First-principles data

Crystal & Case & Method & Remark & Result \\
\hline
Sb replacing Si near the interface of Si4O5N2 on Si(001) & 1.2 Å into the amorphous Si4O5N2 from interface 2, at a site bonded to 1 N + 3 O & HISS & one site in one model; not converged with the cell's size; the same calculation in HSE06 missed its lab check & ε(+1/0) − E_VBM, Si 1.12 eV \\
interstitial H near the interface of nitrided SiO2 on Si(110) & 5.1 Å into the amorphous SiO2 from interface 2, bonded to 1 O at charge +1, bonded to 1 Si at charge -1 & HSE06 & one site in one model; one charge is only metastable; its depth differs with its charge; this method missed its lab check & ε(+1/0) − E_VBM, Si 1.73 eV; E_CBM(Si) − ε(+1/0) -0.61 eV; (+1/0) charge transition level above the a-SiO2 VBM 5.30 eV; thermodynamic transition level (+1/0), energy below the conduction band minimum of amorphous SiO2 2.17 eV; ε(0/-1) − E_VBM, Si -0.17 eV; E_CBM(Si) − ε(0/-1) 1.29 eV \\
V_Si near the interface of HfO2-capped SiO2 on Si(110) & 4.4 Å into the Si from interface 4, the lower (110) face of Si against SiO2, at a site bonded to 4 Si & HISS & one site in one model; one charge is only metastable; the same calculation in HSE06 missed its lab check & ε(+2/+1) − E_VBM, Si -0.33 eV; ε(-1/-2) − E_VBM, Si 1.50 eV \\
interstitial O in the HfO2/Si(001) interface region & 0.7 Å into the Si from interface 1, the upper (001) face of Si against HfO2, bonded to 2 Hf + 1 Si at charge 0, bonded to 3 Hf at charge -2 & r2SCAN & one site in one model; one charge is only metastable; includes a wider rearrangement of the stack; the defect moves or rebonds away from this site; not converged with the cell's size; its depth differs with its charge; the same calculation in HSE06 missed its lab check & ε(0/-2) − E_VBM, Si 1.20 eV \\
N replacing Si near the interface of Si2N2O on Si(001) & 3.9 Å into the Si from interface 1 & TASK & one site in one model; one charge is only metastable; the same calculation in HSE06 missed its lab check & ε(+1/0) − E_VBM, Si -0.61 eV \\
interstitial H near the interfaces of the Si(001)/SiO2/ZrO2 stack & 2.7 Å into the amorphous SiO2 from interface 3, the second interface of SiO2 with ZrO2, bonded to 1 O at charge +1, bonded to 1 Si at charge -1 & HSE06 & one site in one model; this method missed its lab check & ε(+1/-1) − E_VBM, Si 0.74 eV; E_CBM(Si) − ε(+1/-1) 0.39 eV; (+1/-1) charge transition level above the a-ZrO2 VBM 4.04 eV; thermodynamic transition level (+1/-1), energy below the conduction band minimum of amorphous ZrO2 1.03 eV; (+1/-1) charge transition level above the a-SiO2 VBM 4.55 eV; thermodynamic transition level (+1/-1), energy below the conduction band minimum of amorphous SiO2 2.92 eV \\
interstitial H in the Si3N4/Si(001) interface region & 1.5 Å into the amorphous Si3N4 from interface 2, bonded to 1 N at charge +1, bonded to 1 Si at charge -1 & HISS & one site in one model; one charge is only metastable; the H stays a proton, with its electrons on the stack's own atoms; the same calculation in HSE06 missed its lab check & ε(+1/0) − E_VBM, Si 2.20 eV \\